First-principles data

RPBE//rev-vdW-DF2 gives the reaction 2 Ru(dmbd)(CO)3(g) + 3 SiH3CH3(g) → Ru2Si3(s) + 15/2 C2H2(g) + 6 CO(g) + 23/2 H2(g) (dmbd: 2,3-dimethylbutadiene) (remark: this method missed its lab check, putting depositions too far uphill) an electronic reaction energy of 21.99 eV, a reaction free energy with each gas at 1 bar (200 °C) of 6.58 eV, a reaction free energy with each gas at 1 bar (300 °C) of 3.89 eV and a reaction free energy with each gas at 1 bar (400 °C) of 1.18 eV.
rev-vdW-DF2 gives an ordered monolayer of the thiol C6HF5S (R-SH → RS* + ½ H2, R = pentafluorophenyl) on adsorbate-free Au(111) surface (3.92 molecules per square nanometre, with 2 in the computational cell) (remark: not checked against measurements; without the metal adatoms that real thiolates bind; without the herringbone reconstruction) a reaction energy per molecule (from the uncoated surface and the gas, negative if favourable) of -0.65 eV and a reaction energy per area (from the uncoated surface and the gas, negative if favourable) of -2.5 eV/nm².